HSE run on Cs2Rb2CdP2 [R-3m] finished: theoretical band-gap energy = 1.27 eV
evGW0@r2SCAN run on Na₂Ga₂O₂SSe [Pm] finished: theoretical band-gap energy = 4.52 eV
rSCAN run on Al5P2As2Sb [I-4m2] finished: theoretical band-gap energy = 1.19 eV
DD-r2SCANH run on Mg2GeSiP4 [I-4] finished: theoretical band-gap energy = 2.31 eV
DD-RSH-CAM run on Ca₄AlGa₃O₁₀ [Fmm2] finished: theoretical band-gap energy = 6.19 eV
HSEsol run on Ti2TaGe2Si4 [C222] finished: theoretical band-gap energy = 0.00 eV
PBEsol0 run on BaHfPb₂O₆ [P4mm] finished: theoretical band-gap energy = 2.36 eV
HISS run on Zr₂PtH₂ [I4/mmm] finished: theoretical band-gap energy = 0.00 eV
DD-RSH-CAM run on CaZrGeO5 [C2/c], +0.8% biaxial strain in the (001) plane finished: theoretical band-gap energy = 7.38 eV
HSE run on Ta₂AsP [Cm] finished: theoretical band-gap energy = 0.00 eV
HSE run on MgZnO₂ [P-6m2], uniaxial strain ε = +1.6% along [1-100] finished: theoretical band-gap energy = 2.92 eV [expt.: Mg0.5Zn0.5O (alloy): band gap = 4.5 eV (film)]
HSE run on LaNiZnGe₂ [I-4m2] finished: theoretical band-gap energy = 0.00 eV
HSE12s run on CdPbF₆ [R-3], fixed ZnPbF₆ cell finished: theoretical band-gap energy = 4.82 eV
HSE run on ZrGeO4 [I41/amd], -0.5% biaxial strain in the (001) plane finished: theoretical band-gap energy = 6.32 eV
HISS run on W3Se2Te4 [P-6m2] finished: theoretical band-gap energy = 0.59 eV
r2SCAN+SOC run on TaTi₂N₃ [R32] finished: theoretical band-gap energy = 0.00 eV